At the PBEsol level, ordered In0.5Al0.5P0.25As0.75 in Pmm2 shows a bulk modulus B of 67 GPa.
According to MACE-MPA-0 (machine-learned potential), ordered PbS0.8Se0.2 in C2/m has a bulk modulus B of 48 GPa.
According to r2SCAN, body-centered cubic Nb has a bulk modulus B of 177 GPa. In the lab, it shows a bulk modulus of 169 GPa (298 K, isothermal, ultrasonic).
According to PBEsol+D3(BJ), AlInO3 in R3c has a bulk modulus B of 178 GPa.
At the PET-OMat-S (machine-learned potential) level, K5Cl3Br2 in C2/m shows a bulk modulus B of 15 GPa.
According to PBE, Ru3Rh in Pm-3m has a bulk modulus B of 298 GPa.
According to PBE, In2Ga3P5 in Imm2 has a bulk modulus B of 68 GPa.
According to PBEsol, ordered SrTe0.25S0.75 in Pm-3m has a bulk modulus B of 47 GPa.